Simulation summary

an isolated neutral P–Ru atom pair (lowest state found, E(AB) − E(A) − E(B)) was studied in scalar-relativistic Hartree-Fock (remark: not checked against measurements), where its interaction energy at a separation of 0.5 Å equals 1227.7 eV, its interaction energy at a separation of 0.6 Å equals 705.3 eV, its interaction energy at a separation of 0.7 Å equals 430.5 eV, its interaction energy at a separation of 0.8 Å equals 270.0 eV, its interaction energy at a separation of 0.9 Å equals 169.1 eV and its interaction energy at a separation of 1 Å equals 105.4 eV.
An interstitial P atom (P_i) in 2H-tungsten diselenide (space group P63/mmc) (Δμi = 0 for all elements, relative to the elemental phases) was studied in HSE06 hybrid DFT (remark: a lower state may be missing; not checked against measurements), where its midgap formation energy equals 2.64 eV, its energetically most favorable charge state, Fermi level halfway between VBM and CBM equals -1 e, its defect formation energy of the 0 charge state for EF at the valence band edge equals 3.02 eV and its defect formation energy of the -1 charge state for EF at the valence band edge equals 3.40 eV.
Sc on Ga's site at the intrinsic stacking fault on (111) in GaAs (space group F-43m) (charge 0) was studied in PBEsol on rescaled r2SCAN geometries (VASP) (remark: not checked against measurements), where its segregation energy at the site closest to the fault plane (negative = bound) equals -0.123 eV.
Within binary-encounter-Bethe (BEB) theory on Hartree-Fock orbitals with an ωB97M-V threshold, gaseous Fe(CO)3(N2) (name: tricarbonyl(dinitrogen)iron) (remark: not checked against measurements; Hartree-Fock's electronic state may differ from DFT's) is found to have a peak value of the total electron ionisation cross-section Q_ion of 13.0 Å² and an electron kinetic energy at the ionisation cross-section peak (E_peak) of 102 eV.
single Cs atom on free-standing ML 1H-TaS2 with one empty S column (activated state for permeation through the membrane) was studied in rev-vdW-DF2, where its structural deformation energy of the sheet equals 3.18 eV.
A Ga atom (bonded to 4 O; 3.29 Å from the defect) at an O vacancy (charge 0; the missing O was bonded to 1 In and 2 Zn; nearest metals In at 1.7 Å, Zn at 1.7 Å, Zn at 2.9 Å, Ga at 3.1 Å and Ga at 3.3 Å) in amorphous InGaZnO4 with a low mass density of 5.24 g cm⁻³ was studied in LAK on r2SCAN geometries (remark: such values missed their lab check; a learned potential made the glass), where its NQCC C_Q for Ga-71 equals -9.7 MHz.
Within r2SCAN+rVV10//rev-vdW-DF2, the reaction Ta(CH3C(CH2)(CH3)N)(N(CH3)2)3* → Ta(N(CH3)2)3* + CH3C(CH2)(CH3)N* on Si-terminated TaSi2(10-12) (remark: this method puts whole depositions too far uphill) is found to have an energy change of the surface reaction, each species adsorbed on its own of -1.53 eV.
Within r2SCAN + transition-state theory with a kT/h prefactor, a threefold-coordinated Ga with a dangling bond, bonded to two As and one O, near the interface of Al2O3 on the Ga-terminated GaAs(001) surface (0.5 Å into the GaAs from interface 2, the lower cation-terminated (001) face of GaAs against Al2O3, total charge +1, reaction: Ga-H + H on an anion → bare Ga + H2) (remark: one path at one site in one model; not checked against measurements) is found to have a log10 of the ZPE-corrected forward rate constant in s⁻¹ at 125 °C of 4.9, a log10 of the ZPE-corrected forward rate constant in s⁻¹ at 400 °C of 8.4, a zero-point-corrected log10 of the reverse reaction rate in s⁻¹ at 125 °C of 9.5 and a zero-point-corrected log10 of the reverse reaction rate in s⁻¹ at 400 °C of 11.1.
Within r2SCAN meta-GGA, wurtzite Al0.67Sc0.33N with Ga on 8.33% of the cation sites ((0001) film at -2% biaxial strain, one quasi-random Al28Sc16Ga4N48 cell, single domain) (remark: not checked against measurements) is found to have a piezoelectric tensor element e33 of 1.65 C m⁻², a piezoelectric tensor element e31 of -0.74 C m⁻², a piezoelectric tensor element e15 of -0.39 C m⁻² and a thin-film piezoelectric stress constant e31,f (clamped) of -1.56 C m⁻².
Within r2SCAN meta-GGA, Se on O's site in α-quartz SiO2 (space group P3221) (net spin 2 μB at charge +2 and 1 μB at charge +1, in a metastable form at charge +2) (remark: the carrier changes its orbital on the way; one vibration describes it poorly; such barriers missed their lab check, and real ones can be far lower) is found to have a height of the crossing point above the initial-state minimum in the configuration coordinate diagram, hole capture at q = +1 of 1.14 eV.
Within r2SCAN meta-GGA, interstitial O in amorphous Ga-Zn-O with an Ga/Zn atomic ratio of 2/1 (at a site where it rests at charge 0 as a peroxide ion, with O bonded to Zn at 1.94 Å, Ga at 2.20 Å, and O bonded to Ga at 1.90 Å, Zn at 2.00 Å) (remark: a learned potential made the glass; not checked against measurements, and a related check on crystals missed; a single hole may be bound too weakly; one site in one model) is found to have a U_eff of -0.51 eV.
Within PBEsol (partly with r2SCAN force constants) + T-matrix and Boltzmann transport, substitutional Hf on the B site (Hf_B) in zinc-blende boron phosphide (off-centre Hf configuration, q = +1, n_def = 1 × 10^20 cm^-3, phonon–electron scattering omitted) (remark: the same calculation in r2SCAN missed its lab check on dopants that give free carriers; from a small supercell, whose images affect the defect strongly) is found to have a kL (T = 300 K, boundary scattering length 20 nm) of 22.9 W/m-K, a kL (T = 300 K, boundary scattering length 100 nm) of 44.0 W/m-K and a kL (T = 300 K, boundary scattering length 1000 nm) of 62.0 W/m-K.
the TiCl2(O2CH)⁺ + Cl dissociation channel of the isolated, rearranged TiCl3(O2CH)⁺ ion was studied in ωB97M-V//ωB97X-D3(BJ) (remark: not checked against measurements), where its D(0 K) equals 0.88 eV.
Within GGA-PBEsol, a perovskite SrTiO3 supercell of 4 formula units with 1 Ti replaced by Zn and another 2 by Ta (stress-free P1 cell, most stable ordering found, pseudocubic frame with a ≤ b ≤ c) (remark: not checked against measurements) is found to have an a of 3.961 Å, a b of 3.965 Å, a length of lattice vector c of 3.969 Å, a formula-unit volume of 62.34 Å3, an average bond angle at anions shared by neighboring octahedra of 163.5 degrees and a maximum deviation of the cell angles from 90° of 0.2 degrees.
Within harmonic transition-state theory on RPBE//rev-vdW-DF2, the reaction TiCpCl3* + H* → TiCpCl2* + HCl* on Al-terminated γ-TiAl(110) (remark: may include the slab's own magnetism; probably too high; only an estimate, as no saddle converged) is found to have a log10 k_fwd (s⁻¹ per site, unit coverages) at 200 °C of 1.6, a log10 k_fwd (s⁻¹ per site, unit coverages) at 300 °C of 3.8, a log10 k_fwd (s⁻¹ per site, unit coverages) at 400 °C of 5.3 and a base-10 logarithm of the per-site reverse rate constant in s⁻¹ at 300 °C and unit coverages of 12.5.
thermal ALD of Ir on Ir(111) using sequential pulses of CpIr(CO)2, NH3 and H2 (doses: 10 Pa for 2 s then 100 Pa for 10 s then 100 Pa for 10 s, with 5 s purges) was studied in a mean-field microkinetic model on optB88-vdW//rev-vdW-DF2 (worse than guessing on published processes) (remark: this model missed its lab check; the precursor already loosens a ligand as it lands; the model has no sink for the precursor's carbon, so any that stays limits growth; no growth of Ir; that may be false, as this functional puts deposition too far uphill), where its net areal density of Ir atoms added per cycle at 100 °C equals 0.00 atoms/nm².
Within scalar-relativistic r2SCAN, an isolated neutral Mn–Pt atom pair (putative electronic ground state) is found to have an E(next) − E(lowest) for the electron configurations found at R = 0.7 Å of 0.24 eV, an E(next) − E(lowest) for the electron configurations found at R = 0.8 Å of 0.16 eV, an E(next) − E(lowest) for the electron configurations found at R = 0.9 Å of 0.89 eV, an E(next) − E(lowest) for the electron configurations found at R = 1 Å of 0.60 eV, an E(next) − E(lowest) for the electron configurations found at R = 1.1 Å of 0.20 eV and an E(next) − E(lowest) for the electron configurations found at R = 1.2 Å of 0.09 eV.
An O atom (bonded to 3 In and 1 Zn; to 4 In and 1 Zn without the defect; 3.34 Å from the defect) at an O vacancy (charge +2; the missing O was bonded to 4 In; nearest metals In at 2.1 Å, In at 2.2 Å, In at 2.4 Å, In at 2.8 Å and In at 3.6 Å) in a-In-Zn-O (cation ratio In:Zn = 5:1) was studied in LAK on r2SCAN geometries (remark: such values missed their lab check; a learned potential made the glass), where its C_Q(¹⁷O) equals -1.07 MHz.
Within HSE06 on r2SCAN geometries, an extra Ba atom in organosilicate glass (SiCOH) with one methyl group to each Si (charge 0, mean over cells' lowest sites) (remark: not checked against measurements; the glass is a bond-switching model) is found to have a solution energy with a gas-phase Ba atom as reference of -1.47 eV.
Within r2SCAN+rVV10, a free-standing (111) film of 8 cation layers cut from monoclinic (P21/c) ZrO2 (with 4 × (O replaced by 2 F) on each face per 49 Å² cell) (remark: not checked against measurements) is found to have an average surface M–O_3c bond length of 2.07 Å, an average Bader charge of 3-fold coordinated surface O of -1.28 e, an average surface M–O_4c bond length of 2.23 Å and an average Bader charge of 4-fold coordinated surface O of -1.35 e.
Within PBE0-D3(BJ)//ωB97X-D3(BJ), the gas-phase dissociative electron attachment e⁻ + IrI → Ir + I⁻ (remark: not checked against measurements) is found to have a thermodynamic energy threshold E_thr at 0 K of -0.37 eV.
Within transition-state theory with Eckart tunneling on PW6B95-D3(BJ)//ωB97X-D3(BJ), the gas-phase insertion pathway from SiH3N(CH3)2 + SiCl2 to CH3N(CH3)SiH2SiHCl2 (remark: the same calculation in ωB97M-V missed its lab check on rates; may be far slower at low pressure) is found to have a base-10 logarithm of the limiting high-pressure rate constant k∞ in cm³ molecule⁻¹ s⁻¹ at 100 °C of -18.6, a base-10 logarithm of the limiting high-pressure rate constant k∞ in cm³ molecule⁻¹ s⁻¹ at 200 °C of -17.9, a base-10 logarithm of the limiting high-pressure rate constant k∞ in cm³ molecule⁻¹ s⁻¹ at 300 °C of -17.4 and a base-10 logarithm of the limiting high-pressure rate constant k∞ in cm³ molecule⁻¹ s⁻¹ at 400 °C of -17.1.
Within r2SCAN+rVV10, CH3F on Si0.5Ge0.5(100)-(2×1):H, one H on every dimer atom (molecular adsorption, coverage 0.82 nm⁻²) (remark: one random arrangement of the alloy) is found to have a Bader net charge on the adsorbed molecule or its fragments of -0.03 e and a vacuum level shift ΔE_vac due to adsorption of -0.42 eV.
The band of the scissor of CH2 bonded to two C (mixed with the antisymmetric deformation of CH3 bonded to O; one mode per cell) at the reacting site after the step Si-H* + Si(nPr)(OMe)3 → Si-Si(nPr)(OMe)2* + MeOH on H-terminated Si(100)-(2×1) (one H per dimer atom) (slab model with a cell area of 1.2 nm²) was studied in rev-vdW-DF2 (remark: not checked against measurements; the product may have lower forms), where its integrated IR absorption intensity per cell, polarised along the surface normal equals 0.4 km/mol.
Within r2SCAN+rVV10, a free-standing (011) film of 8 cation layers cut from antipolar orthorhombic (Pbca) Hf0.5Zr0.5O2 (indexed on a 10.0 × 5.2 × 5.1 Å cell, Hf and Zr in alternate planes, bare) (remark: not checked against measurements) is found to have a CN_eff (cation layer 1 from the higher-E_vac side) of 4.7, a CN_eff (cation layer 2 from the higher-E_vac side) of 6.2, a CN_eff (cation layer 3 from the higher-E_vac side) of 6.8, a CN_eff (cation layer 4 from the higher-E_vac side) of 6.8, a CN_eff (cation layer 5 from the higher-E_vac side) of 6.8 and a CN_eff (cation layer 6 from the higher-E_vac side) of 6.8.
Hf0.5Zr0.5O2 in the tetragonal P42/nmc structure with La replacing 12.5% of the cations, charge-balanced by vacancies on 3.12% of the O sites (film constrained in plane to the (111) net of the polar phase, biaxially strained by +2%, own lowest-energy orientation, alloy modeled by one Hf14Zr14La4O62 SQS) was studied in r2SCAN meta-GGA (remark: not checked against measurements; the tetragonal cell is distorted, and is tetragonal only on average), where its min(apc, bpc, cpc) equals 5.217 Å, its intermediate pseudocubic lattice parameter equals 5.218 Å and its largest pseudocubic lattice parameter equals 5.228 Å.
Within r2SCAN+rVV10, the band of the Si-H stretch of SiH3 bonded to Si (3 modes per cell) at the reacting site after the step SiH2(g) + H* → SiH3* (at a surface Si atom at a step's edge; with very narrow terraces) on H-terminated 4H-SiC(000-1) with bilayer steps (slab model with a cell area of 2.6 nm²) (remark: the product may have lower forms) is found to have a ν̃_harm of the band's lowest-wavenumber component of 2177 cm-1, a max. harmonic freq. in the band of 2198 cm-1, a harmonic wavenumber for polarization perpendicular to the surface of 2180 cm-1 and a band position (harmonic, electric vector parallel to the surface) of 2190 cm-1.
Within HISS, an interstitial C atom close to the interface between SiO2 and 4H-SiC(11-20) (in SiO2 (amorphous), d = 2.2 Å from interface 1, bonded neighbours 1 O + 1 Si and 1 O + 2 Si in charge states +2 and -2, respectively) (remark: one site in one model; shallow levels aren't counted; includes a wider rearrangement of the stack; the defect moves or rebonds away from this site) is found to have a favoured charge state with the Fermi energy at the 4H-SiC VBM of 2 e and a defect charge state with the Fermi level at the conduction band edge of 4H-SiC of 0.00 e.
Within r2SCAN+rVV10//rev-vdW-DF2, the reaction Cu(acac)2* → Cu(acac)* + acac* on Al-terminated θ-CuAl2(001) precovered with 3.8 CH3 per nm² (1.83 nm² cell, acac: acetylacetonate) (remark: the same calculation in rev-vdW-DF2 missed its lab check on clean surfaces' barriers; the barrier may be far too high, as the path may not begin at the reactant's lowest pose; the surface itself rearranges; the layer rearranges into a higher form than its reference, and a lower one may exist; the search may have missed a lower arrangement of the layer; an earlier saddle may be higher; the clean surface's value is doubtful; it binds differently on the clean surface) is found to have a transition-state energy relative to that on the clean surface, both referenced to the gas phase of 0.01 eV.
the dissociative attachment process e + RuH2Cl → Cl + RuH2⁻ in the gas phase was studied in PBE0-D3(BJ)//ωB97X-D3(BJ) (remark: not checked against measurements; a species has a lower, rearranged form), where its thermodynamic energy threshold E_thr at 0 K equals 2.51 eV.
Within HSE06 hybrid DFT, V_O in a-In-Ga-Zn-O (In:Ga:Zn = 1:1:4) (mean of 3 O sites, each with 1 Ga + 2 Zn nearest neighbours, EF = CBM, against ½O2) (remark: a learned potential made the glass; not checked against measurements; some of its traps are shallow in r2SCAN, and may ionise in a larger cell) is found to have a formation energy at charge 0 of 3.77 eV.
gaseous SiF2I2 (name: difluorodiiodosilane) was studied in CCSD(T)//ωB97X-D3(BJ), where its IP_vert equals 10.03 eV and its adiabatic ionization potential equals 9.85 eV.